Simulation summary

| Crystal | Symmetry | Case | Theory | Remark | Largest persistent d-electron local moment in the paramagnet [μ_B] | Largest instantaneous d-shell magnetic moment [μ_B] |
|---|---|---|---|---|---|---|
| CuSiO3 | Pmma | P substituting for Cu, 1 in 6 | PBEsol+DMFT | not the ground state | 0.884 | 0.954 |
| Co4VZr | No. 216 | Co_V[0], 24 atoms/cell | PBEsol+DMFT | - | 1.291 | 2.285 |
| MoHfO4 | No. 141 | - | PBEsol+DMFT | - | 1.891 | 2.209 |
| Pd2BiTe3 | P-3m1 | As substituting for Bi, 1 in 6 | PBEsol+DMFT | - | 0.045 | 0.796 |